LAK on r2SCAN geometries predicts that an In atom (bonded to 6 O at 2.12 to 2.22 Å) in amorphous InGaZnO4 of low density (5.53 g/cm³) (defect-free, quenched sample 6) (remark: such values missed their lab check, which had only other elements; a learned potential made the glass) has a C_Q(¹¹⁵In) of 140 MHz.